* amorphous indium gallium zinc oxide with an atomic ratio of In:Ga:Zn = 3:2:1, O atom (bonded to 2 Ga and 1 Zn; 3.53 Å from the defect) at an O vacancy holding one H (charge -1; as H on metal; the missing O was bonded to 2 In, 1 Ga and 1 Zn; nearest metals Ga at 1.6 Å, In at 2.1 Å, In at 2.2 Å, Zn at 2.9 Å and Zn at 3.0 Å): r2SCAN (remark: not checked against measurements; a learned potential made the glass; it may ionize in a larger cell; metals trap two of the electrons, and in HSE06 such forms are almost never as stable as charge +1; without the cell's charged background, about 0.2 eV higher per unit of positive charge; with the core hole its sign may differ) initial-state O 1s core-level binding energy shift relative to the O average in the defect-free film 0.35 eV, initial-state O 1s core-level binding energy shift relative to the same atom in the defect-free structure -0.10 eV
* amorphous Ga-Zn-O with Ga:Zn = 1:5, O atom (bonded to 5 Zn; to 4 Zn without the defect; 3.56 Å from the defect) at an O vacancy (charge +2; the missing O was bonded to 4 Zn; nearest metals Zn at 2.3 Å, Zn at 2.4 Å, Zn at 2.6 Å, Zn at 3.3 Å and Zn at 3.4 Å): r2SCAN (remark: not checked against measurements; a learned potential made the glass; without the cell's charged background, about 0.2 eV higher per unit of positive charge; with the core hole its sign may differ) initial-state O 1s core-level binding energy shift relative to the O average in the defect-free film -0.42 eV, initial-state O 1s core-level binding energy shift relative to the same atom in the defect-free structure 0.02 eV